crystal & case & method & remark & result \\
\hline
F-terminated Si(100)-(2×1) (one F per dimer atom) & etch step F2(g) → F (on a further Si and a further Si) + F (on a further Si), with the surface's Si-Si parted (the first reaction of F2 near the C-Si back bond of (*Si)CF3; once the site has reacted with 2 F2; C in place of the reacting Si atom), simulation cell of 1.18 nm² & rev-vdW-DF2//r2SCAN+rVV10 & r2SCAN+rVV10 missed its lab check on barriers; another bond may react more easily; the saddle may be that of another motion & activation barrier (from the adsorbed state) 0.08 eV; transition-state energy (relative to the separated reactants) -0.03 eV; reverse barrier 5.39 eV; overall barrier (largest rise from any state to a later one) 0.08 eV \\
(0001)-oriented α-quartz (SiO$_2$) with 9.7 × 10¹⁴ geminal surface hydroxyls per cm² & etch step (*O)2SiF2 + MeOH(g) → (*O)SiF2(OCH3) + *OH (MeOH breaking the Si-O back bond), simulation cell of 1.44 nm² & RPBE//r2SCAN+rVV10 & r2SCAN+rVV10 missed its lab check on barriers; a higher saddle may lie on the way & activation barrier (from the adsorbed state) 1.65 eV; transition-state energy (relative to the separated reactants) 1.34 eV; reverse barrier 0.88 eV \\